RhY2Si in Amm2, orthorhombic by GGA-PBEsol → mean atomic volume 21.2 Å³ per atom
Zn3BeSe4 in R3m, rhombohedral by GGA-PBEsol → mean atomic volume 21.0 Å³ per atom